Calculated properties

Within DFT (PBE), a SnSi3(11-20) slab in #160 (4.1 Å slab, dangling bonds saturated with H) is found to have a calculated energy band gap of 2.0 eV.

Within DFT (PBE), a HfPd2(110) slab in #139 (slab thickness = 7.3 Å) is found to have a calculated energy band gap of 0.0 eV.